{"formula": "FeNiCu2", "sg": "P4mm", "case": "(110) surface, 3.5 Å film", "xc": "r2SCAN", "γ_surf [J/m²]": 2.0}
{"formula": "La2Rh3AuGa4", "sg": "P-4m2", "case": "neutral Ga vacancy (site 1 of 3), 30-atom cell", "xc": "PBEsol", "electronic density of states near the Fermi level (within about 0.4 eV) [states/eV per atom]": 0.606}
{"formula": "LaScAl4", "sg": "Pmma", "case": "Cd substituting for Al (site 1 of 3), 1 in 16", "xc": "LDA", "electronic density of states near the Fermi level (within about 0.4 eV) [states/eV per atom]": 0.617}
{"formula": "IrCo2Ni3Si6", "sg": "Pmm2", "case": "V_{Ni}× defect (site 1 of 3), 48-atom cell", "xc": "r2SCAN", "electronic density of states near the Fermi level (within about 0.4 eV) [states/eV per atom]": 0.257, "spin polarization near the Fermi level [%]": -20.90, "cell spin magnetic moment [μ_B]": 4.534, "maximum local spin moment [μ_B]": 0.737}
{"formula": "Cu3AsS4", "sg": "P-43m", "case": "Co substituting for Cu, 1 in 12", "xc": "HSE06", "maximum local spin moment [μ_B]": 2.264}
{"formula": "Fe4Pd5(100) slab", "sg": "I4/mmm", "case": "8.0 Å film", "xc": "PBEsol", "magnetization M [μB per atom]": 1.5}
{"formula": "Ni3InSnSe2", "sg": "R-3m", "case": "neutral Se vacancy, 28-atom cell, from the pure elements", "xc": "r2SCAN", "defect formation enthalpy ΔHf [eV]": 2.2}
{"formula": "Au2Cu3InSn6", "sg": "R-3", "xc": "PBEsol", "min. optical phonon freq. at Γ (imag. as negative) [cm^-1]": 49.43}